Simulation summary

Compound	Case	Functional	Remark	net spin magnetization summed over all Al sites [electrons]	net spin magnetization summed over all H sites [electrons]	net spin magnetization summed over all Mg sites [electrons]	net spin magnetization summed over all O sites [electrons]
theta-Al2O3	magnesium–hydrogen complex (Mg_{Al}–H_{i}), charge +1, spin 1/2, on the Al site with 6 O at a mean 1.93 Å, about C1 symmetry	PBEsol on HSE06 geometries	HSE06, which gave the structure, may spread the hole too far	-0.01	0.00	0.00	1.01